DFT results

oxygen interstitial defect in a-Ga-Zn-O, Ga/Zn = 1/2, at a site where it rests at charge 0 as a peroxide ion, with O bonded to Zn at 1.97 Å, Zn at 2.04 Å, Zn at 2.20 Å, and O bonded to Zn at 2.01 Å, Ga at 2.20 Å, Zn at 2.50 Å by HISS (remark: a learned potential made the glass; not checked against measurements, and a related check on crystals missed; one site in one model; includes a lasting rearrangement of the glass) -> (-2/0) thermodynamic transition level below the conduction band edge 1.21 eV, (-2/0) thermodynamic transition level above the valence band edge 2.50 eV
RuSi [Pm-3m], free-standing 0.78 nm diameter [110] nanowire, 16 atoms per repeat, as Ru8Si8 by PBEsol on rescaled r2SCAN geometries -> density of states at the Fermi level 0.943 states/(eV atom)
4H-SiC, Taᵢ, minimum-energy configuration at every charge state by HSE06 (remark: not checked against measurements) -> (+1/+2) thermodynamic transition level above the valence band edge 1.62 eV, pressure coefficient of the energy separation from the VBM up to the (+2/+1) level 1 meV/GPa, pressure coefficient of EC − ε(+2/+1) 1 meV/GPa
gas-phase dissociation WCp⁻ → W⁻ + Cp by ωB97M-V//ωB97X-D3(BJ) (remark: not checked against measurements; a ground state's spin is unsure) -> dissociation energy D_0 3.11 eV
B2 RhAl, structure optimized with r2SCAN by r2SCAN + Boltzmann transport with a constant relaxation time (remark: this method missed its lab check on Hall coefficients for a constant mean free path; the mean Hall coefficient's sign depends on the scattering that is assumed) -> 295 K ordinary Hall coeff. (low field, − for electrons, + for holes) 1.13 ×10⁻¹⁰ m³/C
Au(111) with its terrace covered by 7.7 F per nm², etch step *AuF + *F → AuF2(g) (the Au is an adatom, and takes F from the terrace), A = 1.16 nm² per surface cell by r2SCAN+rVV10 (remark: not checked against measurements; the initial surface has a lower form; the open-shell product is less sure) -> ΔEr for forming the separated products 1.07 eV
gaseous CH2CCN by ωB97M-V//ωB97X-D3(BJ) (remark: not checked against measurements) -> EA (adiabatic) 1.99 eV
gas-phase ion-pair formation e⁻ + InMe2(OAc) → InMe(OAc)⁺ + CH3⁻ + e⁻ by PBE0-D3(BJ)//ωB97X-D3(BJ) (remark: not checked against measurements) -> thermochemical onset at 0 K 9.23 eV
aqueous acid attack by H₃O⁺ on cluster-modeled SiCN (Si(NH₂)₃-N(CH₃)SiH₃) with hydrolytic Si-N bond rupture, 3 additional explicit water molecules, 1 M etchant, associative mechanism by PBE0-D3(BJ)/SMD//B3LYP-D4 (remark: this method missed its lab check) -> Gibbs free energy of the reactant complex relative to the separated reactants at 25 °C -33.4 kJ/mol, relative Gibbs energy of TS1 (Si-O formation, 25 °C, separated reactants taken as zero) -7.8 kJ/mol, Gibbs free energy of the first intermediate (adduct) relative to the separated reactants at 25 °C -23.9 kJ/mol, TS2 free energy referenced to the free reactants (H-transfer step, T = 25 °C) -4.3 kJ/mol, free energy of intermediate 2 (an adduct) with respect to the isolated reactants at 25 °C -11.2 kJ/mol, Gibbs energy ΔG of transition state 3 (involving 2 hydrogen transfers) at 25 °C referenced to the reactants at infinite separation -7.0 kJ/mol
Si [Fd-3m], (211) surface, 18.9 Å slab, a cut that shares one atomic plane's atoms between the two sides, reconstructed in a cell of 3.85 × 18.84 Å by r2SCAN (remark: may depend on the slab's thickness; the slab may have begun to change phase, so it may depend on the thickness; may be a surface state) -> E_vac − E_HOMO 4.92 eV
Mg at the Cu(111)/TiN(111) coincidence interface with N-terminated TiN, 0.66 nm² of interface per solute atom, surface cell ratio 4:3, relative rotation 30°, residual TiN strain -2.4% / -2.4% by r2SCAN (remark: not checked against measurements; an idealized interface, with no sites tried inside the TiN; the two sides sheared, so it depends on the coverage) -> ΔE_seg (free surface) for a solute moving from a bulk Cu substitutional site onto the Cu fracture surface, negative if bound -0.59 eV
ZrCl₄ on pristine cubic (bixbyite) Y₂O₃(111), intact molecule, surface coverage 0.52 nm^-2 by RPBE-D3//r2SCAN+rVV10 (remark: not checked against measurements) -> ΔE_ads (negative means binding) -3.33 eV
non-crystalline InGaZnO₄, O atom (bonded to 1 Ga and 2 Zn; to 1 In, 1 Ga and 2 Zn without the defect; 2.90 Å from the defect) at an O vacancy (charge +2; the missing O was bonded to 1 Ga and 2 Zn; nearest metals Zn at 2.2 Å, Ga at 2.5 Å, Zn at 2.8 Å, Ga at 3.1 Å and Ga at 3.5 Å) by HSE06 on r2SCAN geometries (remark: such values missed their lab check; a learned potential made the glass) -> C_Q(¹⁷O) 4.32 MHz
interstitial N at the Σ3 (112)[1-10] symmetric tilt grain boundary in L12 Al3Sc, with 0.61 solute atoms per square nanometre by r2SCAN -> d_min(N-Al) 1.95 Å, d_min(N-Sc) 2.16 Å, change in grain boundary normal expansion with respect to the clean boundary 0.00 Å
wurtzite-phase AlN (0001) layer between two grounded Ru (0001) contacts, 6 cation planes thick, hcp Ru strained to fit the film, abrupt single-domain model by r2SCAN+rVV10 (remark: the same calculation in HSE06 missed its lab check; the film is so thin that its interfaces distort its middle; sensitive to the k-mesh) -> Φn (P pointing away from the interface) 3.05 eV, electron barrier height for polarization directed toward the interface 3.20 eV, hole Schottky barrier height with polarization pointing away from the interface 1.88 eV, hole SBH at the interface on the head side of the polarization vector 1.73 eV
monoclinic HfO₂, N_O, charge 0, spin 1/2, on the O site with 3 Hf at a mean 2.08 Å, about C1 symmetry, nucleus: Hf with 6 O at 2.03 to 2.25 Å and 1 N at 2.18 Å, 2.18 Å from the atom with the most spin by HSE06 (remark: this charge is never the stable one) -> Voronoi atomic spin population ρ -0.005 electrons, Ns↑ − Ns↓ in the atom's PAW sphere -0.001 electrons, net p-electron spin within the atom's projector augmented-wave sphere -0.001 electrons, d-projected spin magnetization within the atom's PAW sphere -0.008 electrons
amorphous phase of In-Ga-Zn-O with 1:1:4 cation stoichiometry, In atom (bonded to 6 O; 3.64 Å from the defect) at an O vacancy holding one H (charge +1; as H on metal; the missing O was bonded to 1 Ga and 2 Zn; nearest metals Zn at 1.9 Å, Ga at 1.9 Å, Zn at 2.3 Å, Zn at 3.5 Å and In at 3.6 Å) by r2SCAN (remark: such values missed their lab check, which had only other elements; a learned potential made the glass) -> ¹¹⁵In quadrupole coupling C_Q (eQV_zz/h) -154 MHz, asymmetry ηQ of the quadrupole coupling tensor 0.02
hydrogen interstitial defect in a-In-Zn-O, In/Zn = 1/1, mean over samples, EF = Ec, versus ½H₂ by HSE06 (relaxed in HSE06) (remark: a learned potential made the glass; the activation energy is too high, to judge by measurements) -> E_f + Em (lowest formation energy, long-range migration barrier), q = +1 -0.10 eV
wurtzite ZnO [P63mc], N on O's site next to N on O's site, in its lowest form at each charge by HSE06 (remark: the pair may not be bound; not checked against measurements) -> trace of the relaxation volume tensor for q = -2, EF at the VBM 2.7 Å³, V_rel (q = -2, EF = CBM) -2.5 Å³, ∂E^f/∂ε_biax, (001) plane, tensile ε > 0, q = -2, EF = VBM -9 meV/%, lowest slope of formation energy vs. tensile strain among defect orientations, uniaxial stress along [100], charge -2, Fermi level at the valence band maximum -9 meV/%, maximum strain derivative of the defect formation energy over orientations, uniaxial tension along [100], charge state -2, Fermi level at the VBM 1 meV/%
FeBr⁺ + CO + 2e⁻ channel in electron ionization of gas-phase FeBr(CO) by CCSD(T)//ωB97X-D3(BJ) (remark: not checked against measurements) -> thermochemical onset at 0 K 9.51 eV
bond scission in CHNH* yielding CNH* + H* on Si-terminated TiSi(210) (axes chosen so that b < c < a) by harmonic transition-state theory on r2SCAN+rVV10//rev-vdW-DF2 (remark: the same calculation in rev-vdW-DF2 missed its lab check on barriers) -> log10 of the forward rate constant in s⁻¹ at 200 °C 5.6, log10 of the forward rate constant in s⁻¹ at 300 °C 7.1, log10 of the forward rate constant in s⁻¹ at 400 °C 8.2, common logarithm of the rate constant of the back reaction in s⁻¹ per site, at 300 °C and unit coverages 10.0
non-crystalline Ta₂O₅ with 4.7 surface OH groups per square nanometer, reaction Ru(acac)2(CO)2 → Ru(acac)(CO)2* + acac* (Ru(acac)2(CO)2 = bis(acetylacetonato)dicarbonylruthenium), slab cell with a surface area of 1.27 nm² by HSE06-D3(BJ)//r2SCAN+rVV10 (remark: r2SCAN+rVV10 missed its lab check on barriers; from a constrained structure, not a true saddle; one patch of a glass that a learned potential made; the slab has a lower form) -> energy of the transition state with respect to the separated reactants -0.12 eV
gas-phase ion-pair formation e⁻ + PhEt → CH2Ph⁺ + CH3⁻ + e⁻, parent molecule: ethylbenzene by B2GP-PLYP-D3(BJ)//ωB97X-D3(BJ) (remark: not checked against measurements) -> thermochemical onset at 0 K 10.40 eV
TiP-type HfP by rev-vdW-DF2 -> cell volume per atom 17.9 Å^3/atom
baddeleyite (ZrO₂), V_O-Mg_Zr associate, minimum-energy configuration at every charge state by HSE06 (remark: the supercell may bias an open shell's anisotropy; a doubtful electronic state; not checked against measurements) -> change in defect formation energy at -1.5% volumetric strain under hydrostatic deformation, charge state -1, Fermi level at the VBM -18 meV, change in defect formation energy at +1.5% volumetric strain under hydrostatic deformation, charge state -1, Fermi level at the VBM 36 meV, change in defect formation energy at -2% biaxial strain in the (001) plane for charge state -1, with the Fermi level at the VBM 40 meV, change in defect formation energy at +2% biaxial strain in the (001) plane for charge state -1, with the Fermi level at the VBM -42 meV, ΔE^f (q = -1, EF = Ev, σ ∥ [100], ε = -1%) 42 meV, ΔE^f (q = -1, EF = Ev, σ ∥ [100], ε = +1%) -40 meV
elementary step CH₂NH₂* + * → CH₂NH* + H* on C54-TiSi₂(111) with Si termination by harmonic transition-state theory on r2SCAN+rVV10//rev-vdW-DF2 (remark: the same calculation in rev-vdW-DF2 missed its lab check on barriers) -> log10 of the forward rate constant in s⁻¹ at 200 °C 3.3, log10 of the forward rate constant in s⁻¹ at 300 °C 4.9, log10 of the forward rate constant in s⁻¹ at 400 °C 6.0, common logarithm of the rate constant of the back reaction in s⁻¹ per site, at 300 °C and unit coverages 1.2
aqueous-phase H₂O₂/HF oxidation of the Si–Si bond in a SiH(SiH₃)₂-SiH₃ cluster representing silicon, 1 mol dm⁻³ preassociated etchant, 3 further water molecules treated explicitly, oxidation in more than one elementary step by r2SCAN-D4/SMD//B3LYP-D4 (remark: this method missed its lab check) -> Gibbs free energy of the reactant complex relative to the separated reactants at 25 °C 30.0 kJ/mol, G_rel of the 1st TS (Si–O formation with 4-fold H transfer, 25 °C, separated reactants as reference) 93.9 kJ/mol, ΔG(INT) vs. separated reactants (bond intact, 25 °C) 89.2 kJ/mol, relative Gibbs energy of TS2 at 25 °C (forming Si–O, breaking Si–Si and O–O, 2 H transfers, separated reactants = 0) 84.9 kJ/mol, free energy of the product complex with respect to the isolated reactants at 25 °C -443.7 kJ/mol
Al1 N1 [P6₃mc], ordered alloy with Ga substituting for 1 of 6 Al atoms, wurtzite phase, neutral Al₅GaN₆ cell with P31m symmetry, sheared on the (101̄0) plane in the [1̄21̄0] direction, all other stresses relaxed to zero by r2SCAN -> energy increase ΔE relative to the unsheared crystal at 21% shear strain 164.7 meV per atom, energy increase ΔE relative to the unsheared crystal at 24.5% shear strain 211.9 meV per atom, energy increase ΔE relative to the unsheared crystal at 26.2% shear strain 235.5 meV per atom, energy increase ΔE relative to the unsheared crystal at 28% shear strain 258.4 meV per atom
Pd5 Sr1 [P6/mmm], structure optimized with r2SCAN by r2SCAN -> (ρ₀λ)_a, constant mean free path 13.0 ×10⁻¹⁶ Ω m², product of bulk resistivity and electron mean free path for current along c, with constant mean free path 7.28 ×10⁻¹⁶ Ω m², resistivity times electron mean free path (same λ for all states, from the directional mean of the conductivity) 10.3 ×10⁻¹⁶ Ω m²
clean W(110), reaction HfCl4 → HfCl3* + Cl* at a full inhibitor layer of C6H6 (bound by C6H6 → C6H5* + ½ H2; 2.7 per nm²), cell footprint 1.48 nm², gas pressure set to 10 Pa by transition-state theory on r2SCAN+rVV10 (remark: not checked against measurements; from a constrained structure, not a true saddle; the product can fall back, so it assumes a further step that takes 1 s; the top may be a constrained point on the way into the layer; with estimated vibrations) -> log10 of the net turnover frequency in s⁻¹ at 150 °C, neglecting competing reactions -8.1, log10 of the net turnover frequency in s⁻¹ at 250 °C, neglecting competing reactions -9.2, log10 of the net turnover frequency in s⁻¹ at 350 °C, neglecting competing reactions -9.9
gas-phase dissociative ionization e⁻ + Mo(NtBu)2Cl → Mo(NtBu)Cl⁺ + NtBu + 2 e⁻ by r2SCAN-D4//ωB97X-D3(BJ) (remark: not checked against measurements) -> thermochemical onset at 0 K 11.70 eV
dissociative electron attachment to gas-phase PtOCl₂ yielding Cl⁻ and PtOCl by B2GP-PLYP-D3(BJ)//ωB97X-D3(BJ) (remark: not checked against measurements; a ground state's spin is unsure) -> thermochemical onset at 0 K -1.32 eV